Simulation summary

Within r2SCAN+rVV10, IrPt3 [Pm-3m] (remark: doubtful) is found to have a density of states within about 0.2 eV of the Fermi level of 1.469 states/eV per atom and a mean Fermi velocity of 3.414 10⁵ m/s.
V2NbGa2 [P4/mbm] was studied in BLYP (remark: doubtful: it includes the strain energy of another functional's geometry), where its formation energy equals 0.0 eV/atom.
ordered MnIn0.5Al0.5 [P4/mmm] was studied in MACE-MPA-0 (machine-learned potential), where its volume equals 15 Å³/atom.
Zr5CrN6 [C2/m] was studied in GGA-PBEsol (remark: not the ground state), where its formation energy equals -1.6 eV/atom.
Rb2CaMgSb2 [P-4m2] (constrained to the Rb2CaMgBi2 lattice) was studied in LDA (remark: doubtful), where its hole mass (harmonic mean over directions) equals 0.825 m_e.
ordered ZrPtTe1.5Se2.5 [Pm] (uniaxial strain ε = -0.8% along [010]) was studied in LDA, where its density of states within about 0.4 eV of the Fermi level equals 0.226 states/eV per atom.
Sc5Zn4Al [P4/mmm] was studied in WC, where its density of states within about 0.2 eV of the Fermi level equals 0.838 states/eV per atom.
Within r²SCAN, Hf2IrGa3 [R-3m] is found to have a formation energy of -0.6 eV/atom.